Calculated properties

Crystal; Symmetry; Case; Functional; Remark; Result
C-on-Si substitution near the SiO₂/4H-SiC interface in polar-face model 3; -; 0.8 Å into 4H-SiC from interface 1, the Si face (0001) against SiO₂, site bonded to 3 C + 1 O; HISS; "one site in one model; a metastable level in HSE06; the same calculation in HSE06 missed its lab check"; thermodynamic charge-state transition energy (+1/0) measured from the valence band top of 4H-SiC 0.29 eV
AlH3(N(CH3)3) adsorbed on Al-terminated Al3Ti(110) precovered with 3.6 CH3CH(CH3)O per nm²; -; periodic surface cell of 1.4 square nanometres; rev-vdW-DF2; the layer rearranges into a higher form than its reference, and a lower one may exist; longest intra-adsorbate Al-H bond length 1.85 Å
gas-phase ligand exchange GeH4 + Al(N(CH3)2)3 → GeH3N(CH3)2 + AlH(N(CH3)2)2; -; -; ωB97X-D3(BJ); -; "reaction entropy change ΔS at 298 K and a pressure of 1 bar 43.9 J/(mol K); zero-point energy difference (products minus reactants) 0.3 kJ mol⁻¹"
amorphous indium gallium zinc oxide with an atomic ratio of In:Ga:Zn = 5:1:3; -; "Zn atom (bonded to 4 O; 2.87 Å from the defect) at interstitial H (charge +1; as a hydroxyl; nearest metals In at 2.5 Å, Ga at 2.5 Å, Zn at 2.9 Å, In at 2.9 Å and In at 3.1 Å)"; LAK on r2SCAN geometries; "such values missed their lab check; a learned potential made the glass; includes a lasting rearrangement of the glass"; C_Q (e²qQ/h) of ⁶⁷Zn -28.1 MHz
amorphous In-Ga oxide (In:Ga = 3:1); -; "In atom (bonded to 6 O; 3.69 Å from the defect) at interstitial H (charge +1; as a hydroxyl; nearest metals Ga at 2.5 Å, In at 2.5 Å, In at 2.6 Å, In at 2.6 Å and In at 3.1 Å)"; r²SCAN; "such values missed their lab check, which had only other elements; a learned potential made the glass"; "C_Q(¹¹⁵In) 112 MHz; asymmetry parameter of the nuclear quadrupole interaction 0.81"
TaC; Fm3̄m; substitutional vanadium impurity at the Ta site; RPBE on r2SCAN geometries; -; magnetic moment on the V atom 0.37 μ_B
IrSi; Pnma; added Mg atom, in an Ir site, the original Ir pushed off it; r²SCAN; -; "net Bader charge of magnesium 1.64 e; magnetic moment on the Mg atom 0 μ_B; relaxation volume 23.1 Å3; shortest Mg-Ir interatomic distance 2.60 Å; shortest Mg-Si interatomic distance 2.61 Å"
HfO₂ (polar orthorhombic, Pca2_1) with Sr on 3.12% of cation sites and O-site vacancies of which 1.56% of O sites are compensating and 3.12% uncompensated; -; mechanically free, single SQS configuration Hf₃₁SrO₆₁, uniform polarization flip, spacer layers turn polar and polar layers turn into spacers; DFT-LDA; not checked against measurements; "polarization switching barrier 69.3 meV per formula unit; energy of the switched state relative to the initial state, with the dopant sites unchanged 34.5 meV per formula unit; P_s along c (ΔP/2) 51.3 μC/cm²"
HfZrO₄; Pc; Ga–C complex (Ga(Hf)–C(O)), polar orthorhombic phase, Hf and Zr in alternate (001) planes, charge -3, on the O site with 2 Hf at 2.12 to 2.24 Å and 2 Zr at 2.15 to 2.26 Å, atom: Zr with 6 O at 2.11 to 2.30 Å and 1 C at 2.15 Å, 2.2 Å from the defect; r²SCAN; -; "QTAIM atomic charge of Zr in the ground state 2.48 e; change in Zr Bader charge relative to the perfect crystal -0.20 e"
hydroxylated anatase TiO2(001), with 4.7 terminal OH per nm²; -; "surface Ti atom (bonded to 4 O, and to O of the adsorbate; 1.6 Å below the adsorbate-free surface's top heavy atom) beside intact adsorbed butanal, coverage 0.78 per nm²"; PBEsol ΔSCF on r2SCAN+rVV10 geometries; "the real surface's full reconstruction is left out; at best metastable, as a reacted form is lower; a bond of the surface opens; less sure for a transition metal in a compound"; ΔBE(Ti 2p3/2) vs. the substrate peak -0.31 eV
reaction Cu(hfac)(vtms)* → Cu(vtms)* + hfac* on Al/Cu-terminated θ-CuAl2(101); -; hfac: hexafluoroacetylacetonate, vtms: vinyltrimethylsilane, SiC5H12; harmonic transition-state theory on optB88-vdW//rev-vdW-DF2; "the same calculation in rev-vdW-DF2 missed its lab check on barriers; the surface itself rearranges"; log10 of the reverse rate constant in s⁻¹ at 300 °C, per site at unit coverages 6.6
β-Si₃N₄; -; Ag interstitial (Agᵢ), charge -2, spin 1/2, about Cs symmetry, nucleus: N with 3 Si at 1.67 to 1.74 Å, 3.98 Å from the atom with the most spin; DD-PBE0 on HSE06 geometries; this charge is never the stable one; "isotropic part of the nitrogen-14 hyperfine tensor 6.64 MHz; dipolar hyperfine coupling T of ¹⁴N (A∥ = A_iso + 2T) 0.53 MHz; ¹⁴N nuclear quadrupole coupling constant -1.51 MHz; Voronoi atomic spin population ρ 0.010 electrons"
initially bare tetragonal SrTiO3(001), SrO-ended, after replacing 2.5 O per nm² by S; -; reaction O(surface) + 1/2 S2(g) → S(surface) + 1/2 O2(g), in-plane supercell area: 1.21 nm2; rev-vdW-DF2//r2SCAN+rVV10; not checked against measurements; integral reaction energy at this coverage, averaged from zero coverage 0.66 eV
theta-Al2O3; C2/m; Si on Al's site next to Si on Al's site, charge -1, spin 1/2, on the Al site with 4 O at a mean 1.77 Å and the Al site with 6 O at a mean 1.93 Å, about Cs symmetry, nucleus: Al with 4 O at 1.77 to 1.82 Å, 2.72 Å from the atom with the most spin, mean of 2 alike; DD-PBE0 on HSE06 geometries; "this charge is never the stable one; the isotropic part lacks core polarization"; "isotropic component of the aluminum-27 hyperfine interaction 73.9 MHz; ²⁷Al anisotropic hyperfine constant b (A∥ = a + 2b) 11.8 MHz"
amorphous Ga-Zn mixed oxide with a molar Ga-to-Zn ratio of 2:1; -; "O atom (bonded to 2 Ga and 1 Zn; 2.47 Å from the defect) at an O vacancy with two H 3.4 and 5.8 Å away (charge +2; as one H on metal and a hydroxyl; the missing O was bonded to 2 Ga and 1 Zn; the metals nearest to the vacant site are Ga at 1.7 Å, Ga at 2.0 Å, Zn at 2.2 Å, Ga at 3.3 Å and Zn at 3.4 Å)"; r²SCAN; "such values missed their lab check; a learned potential made the glass; includes a lasting rearrangement of the glass"; "¹⁷O QCC (C_Q) 3.79 MHz; asymmetry parameter of the nuclear quadrupole interaction 0.88"
wurtzite AlN; -; vacancy–Zn complex (V(N)–Zn(Al)), charge -1, spin 1/2, about Cs symmetry, nucleus: N with 4 Al at 1.87 to 1.89 Å, 1.88 Å from the atom with the most spin; HSE; -; integrated p spin density inside the atomic PAW sphere 0.027 electrons
an O vacancy near the interface of amorphous Al2O3 on ZnO(11-20); -; 5.3 Å into the amorphous Al2O3 from interface 2, at a site bonded to 3 Al; TASK; "one site in one model; shallow levels aren't counted; a nearby site is lower; a lower state of another sort isn't counted; a lower structure may be missing"; defect charge q stable over the whole ZnO bandgap 2 e
reaction Hf(N(CH3)2)(NH3)(Cp)* → Hf(N(CH3)2)(Cp)* + NH3* on Hf/N-terminated HfN(100); -; -; rev-vdW-DF2; this method puts whole depositions too far uphill; surface reaction energy ΔE, each adsorbate in its own cell -0.89 eV
amorphous In-Zn oxide (In:Zn = 2:1); -; "In atom (bonded to 5 O; to 6 O without the defect; 2.38 Å from the defect) at an O vacancy (charge +2; the missing O was bonded to 4 In; nearest metals In at 2.4 Å, In at 2.4 Å, In at 2.7 Å, In at 2.9 Å and Zn at 3.6 Å)"; LAK on r2SCAN geometries; "such values missed their lab check, which had only other elements; a learned potential made the glass"; C_Q(¹¹⁵In) 310 MHz
an extra Co atom in amorphous GeO2; -; mean over cells' lowest sites; r²SCAN; "not checked against measurements; a learned potential made the glass"; ε(0/2+) − E_v 2.22 eV
4-layer GaS with AbbA CaaC AbbA BaaB stacking; -; atomic planes listed from the bottom, A/B/C for anions and a/b/c for cations; r2SCAN+rVV10; not checked against measurements; "layer 1 character of the conduction-band minimum (bottom layer = 1) 5 %; layer 2 character of the conduction-band minimum (bottom layer = 1) 30 %; layer 3 character of the conduction-band minimum (bottom layer = 1) 45 %; layer 4 character of the conduction-band minimum (bottom layer = 1) 21 %"
Y₂O₃(111) (bixbyite, hydroxylated, bridging OH: 3.1 nm⁻²); -; "surface O atom (bonded to H and 3 Y; 0.7 Å below the adsorbate-free surface's top heavy atom) beside reacted acetylacetone (enol) (split into C5H7O2 (on Y) and H (on O)), adsorbate coverage of 0.52 per nm²"; r2SCAN ΔSCF on r2SCAN+rVV10 geometries; "its lab check passed, but had no case like this; other products may be lower"; "O 1s binding energy (referenced to the vacuum level of the adsorbate-free surface, calibrated to one measured line) 535.59 eV; ΔBE(O 1s) vs. the substrate peak 2.70 eV; O 1s CLS in the initial-state approximation, relative to the substrate peak 1.44 eV; O 1s final-state shift vs. the substrate line 1.26 eV"
hydroxylated wurtzite ZnO(0001), with 5.6 bridging OH per nm²; -; "surface Zn atom (bonded to 4 O, and to O of the adsorbate; 1.1 Å below the adsorbate-free surface's top heavy atom; one of 2 alike) beside the adsorbed product of the step OH* + EtOH → OEt* + H2O, coverage 0.92 per nm²"; r2SCAN ΔSCF on r2SCAN+rVV10 geometries; "the slab has an unscreened polarization field; the slab's own field lowers the top's lines by roughly 0.2 eV against the substrate's; its calibration, in a metal, may not carry over; the product may have lower forms"; Zn 2p3/2 binding energy (referenced to the vacuum level of the adsorbate-free surface, calibrated to one measured line) 1024.48 eV
clean Cu(111) surface; -; "surface Cu atom (bonded to H and 9 Cu; level with the adsorbate-free surface's top heavy atom; one of 6 alike) beside reacted SnH4 (split into H2Sn (on Cu) and 2 × H (on Cu)), adsorbate coverage of 1.14 per nm²"; PBEsol ΔSCF on r2SCAN+rVV10 geometries; "its lab check passed, but had no case like this; other products may be lower"; "Cu 2p3/2 core-level binding energy relative to E_F (calibrated against one experimental peak) 932.71 eV; ΔBE(Cu 2p3/2) vs. the substrate peak -0.11 eV"
periclase (MgO); -; substitutional Re impurity at the Mg site (Re(Mg)), total spin moment of 2 μB in the +3 charge state and 3 μB in the +2 charge state; HSE; "the carrier changes its orbital on the way; from an extrapolated curve; such barriers missed their lab check, and real ones can be far lower"; classical activation energy for hole capture at charge +2, from the CC diagram 0.00 eV
the reaction TaF* → Ta* + F* on Al-terminated Al3Ta(110) precovered with 9.3 C per nm²; -; 1.4 nm² cell; optB88-vdW//rev-vdW-DF2; "the same calculation in rev-vdW-DF2 missed its lab check on clean surfaces' barriers; the layer has a lower arrangement that the search missed; the barrier may be too high, as the path starts above the reactants' lowest state; the saddle has no imaginary mode on a rigid slab; the surface itself rearranges; counts from the reactant's rearranged layer; the top may be too high, as its layer is in a higher form than the reactant's; the search may have missed a lower arrangement of the layer; may include a further rebuilding of the surface; the barrier may be too low, as DFT didn't follow the whole path"; TS energy shift, covered minus clean surface, gas-referenced -1.49 eV
fully OH-capped 4H-SiC(0001) surface, one OH per topmost Si; -; ordered monolayer of the aminosilane C15H35NSi (O-H* + R-SiMe2(NMe2) → O-SiMe2R* + HNMe2, R = undecyl); optB88-vdW on rev-vdW-DF2 geometries; "this kind of calculation missed its lab check; on the hexagonally stacked one of this polytype's two terraces; at one density or more, the reference surface relaxed to a lower form"; energetically most favorable coverage on a per-molecule basis (out of 2.04, 2.44 and 3.05) 2.04 molecules/nm²
amorphous In-Zn mixed oxide with a molar In-to-Zn ratio of 1:5; -; "Zn atom (neighbours O at 1.88, 1.93 and 2.02 Å; nearest metal In at 2.79 Å; 2.87 Å from the defect) at an O vacancy holding one H (charge 0; as H on metal; the missing O was bonded to 2 In and 1 Zn; nearest metals Zn at 2.0 Å, In at 2.1 Å, In at 2.6 Å, Zn at 2.8 Å and Zn at 3.0 Å)"; HSE06 on r2SCAN geometries; "not checked against measurements; a learned potential made the glass; it may ionize in a larger cell; the isotropic part lacks core polarization; this form is never the stable one in HSE06"; "isotropic HFCC of ⁶⁷Zn 205 MHz; smallest-magnitude principal component of the zinc-67 hyperfine interaction 193 MHz; zinc-67 principal hyperfine parameter A of intermediate magnitude 197 MHz; ⁶⁷Zn hyperfine coupling A_zz (largest-magnitude principal value) 227 MHz"
dissociation of adsorbed Al(CH₃)₂Cl into adsorbed Al(CH₃)₂ and Cl on PF₃-precovered Al/Ir-terminated IrAl(110) (2.9 PF₃/nm²); -; periodic surface cell of 1.02 square nanometres; rev-vdW-DF2; "this method missed its lab check on clean surfaces' barriers; a bond is so stretched that an adsorbate may be little more than its pieces; it may split as it lands; no saddle was found on the path"; barrier along the proposed path, relative to the adsorbed reactant 0.42 eV
interstitial O near the interface of amorphous La2O3 on amorphous SiO2; -; 2.7 Å into the amorphous La2O3 from interface 1, bonded to 2 La + 1 O at charge 0, bonded to 3 La + 1 Si at charge -2; HSE; "one site in one model; the defect moves or rebonds away from this site"; "total spin magnetisation in charge state -2 0.00 μ_B; closest-neighbor bond length of the O atom, to Si, charge state -2 1.611 Å; q_IAO(O), charge state -2 -0.90 e"
beta-Ga2O3; C2/m; Be on Ga's site next to interstitial H, charge +1, spin 1/2, on the Ga site with 4 O at a mean 1.84 Å, about C1 symmetry, nucleus: Be with 4 O at 1.58 to 1.79 Å, part of the defect, 1.73 Å from the atom with the most spin; HSE; -; "⁹Be Fermi contact parameter 2.81 MHz; axial hyperfine constant (A∥ − a_iso)/2 of the ⁹Be nucleus -1.20 MHz; C_Q(⁹Be) -0.87 MHz; nuclear quadrupole coupling asymmetry η 0.89; Voronoi atomic spin population ρ -0.006 electrons; s-projected spin magnetization within the atom's PAW sphere -0.002 electrons"
OH-terminated amorphous SiO₂ (4.1 OH nm⁻²); -; band of the O-H stretch of hydrogen-bonded OH bonded to Si (one mode per cell) at the reacting site after the step O-H* + (O)2Hf(NEtMe)2* → (O)3Hf(NEtMe)* + HNEtMe (earlier: Hf(NEtMe)4 binds at O-H and loses NEtMe as HNEtMe, then the grafted group loses NEtMe as HNEtMe to another O-H), slab model with a cell area of 1.5 nm²; rev-vdW-DF2; "one small patch, and a learned potential made the glass; the product may have lower forms"; mean length of the bonds involved in the stretch 0.986 Å